Simulation summary

Crystal & Functional & Energy change from the start [eV] \\
\hline
Si: silicon with 2 B and 1 N added, and 2 Si removed, in charge state −1, structure 55c22f & PBEsol & -0.03 \\